Simulation summary

ωB97M-V/SMD//B3LYP-D4 gives the third transition state in the aqueous cleavage of the Si-Si bond of Si(SiH3)2F-SiH3 (a cluster model of silicon) by water (helped by NH3) (3 further explicit waters, etchant at 1 mol/L, associative path; at this point: H transfer) an intrinsic atomic orbital (IAO) charge on the Si center of 1.11 e and an IAO-derived partial atomic charge on the Si being displaced of -0.07 e.
ωB97M-V/SMD//B3LYP-D4 gives the fifth transition state in the aqueous cleavage of the Si-N bond of SiF3-NHSiH3 (a cluster model of silicon nitride) by H3PO4 (4 further explicit waters, etchant at 1 mol/L, associative path; at this point: Si-N breaks) an intrinsic atomic orbital (IAO) charge on the Si center of 2.01 e and an IAO-derived partial atomic charge on the N being displaced of -1.03 e.
ωB97M-V/SMD//B3LYP-D4 gives the third transition state in the aqueous cleavage of the Si-H bond of Si(OH)-H on an edge of a ten-atom cage cut from silicon and capped with H, as on a (100) face (a cluster model of silicon) by water (helped by NH3) (3 further explicit waters, etchant at 1 mol/L, associative path; at this point: H transfer) an intrinsic atomic orbital (IAO) charge on the Si center of 1.12 e and an IAO-derived partial atomic charge on the H being displaced of -0.43 e.